Simulation summary

GGA-PBEsol predicts that the band of the symmetric Si-Cl stretch of Cl bonded to Si (mixed with the motion of the slab's own bonds; Si-Si stretch of Si bonded to two Cl and two Si; one mode per cell) at the reacting site after the step SiCl2(g) → SiCl2* (at the two atoms of one dimer (bare Si and bare Si)) on clean (2 × 1) Si(001) surface (2.4 nm² cell) (remark: the product may have lower forms; less sure, as it couples to atoms that were held) has a ν̃_harm of 395 cm-1.
r²SCAN+rVV10 predicts that the band of the O-H stretch of OH bonded to Si (one mode per cell) at the reacting site before the step O-H* + O-MoCl4* → (O)2MoCl3* + HCl (earlier: MoCl5 binds at O-H and loses Cl as HCl) on amorphous SiO2 with a surface OH density of 4.1 nm⁻² (1.5 nm² cell) (remark: such values missed their lab check in r2SCAN+rVV10; one small patch, and a learned potential made the glass) has a ν̃_harm of 3809 cm-1, a 0→1 transition wavenumber (Morse oscillator estimate) of 3623 cm-1 and a harmonic vibrational frequency upon H-to-D isotopic substitution of 2775 cm-1.
r²SCAN gives Mg on Si's site next to P on Si's site in beta-Si3N4 in P63/m (charge 0, C1 symmetry, local vibrational mode: the only one, mainly a stretch of N-P) a ν_harm of 1214 cm-1 and a harmonic vibrational frequency with one ¹⁴N atom 1.57 Å from the defect's P replaced by ¹⁵N of 1187 cm-1.
HSE06 at r²SCAN's lattice predicts that Si on Hf's site next to Y on Hf's site in monoclinic HfO2 in P21/c (charge -1, C1 symmetry, local vibrational mode: the 3rd highest of 3, mainly a stretch of O-Si) (remark: its lab check passed, but had no case like this; the structure may be metastable in r2SCAN; may lie within the host's longitudinal optical band) has a ν_harm of 869 cm-1.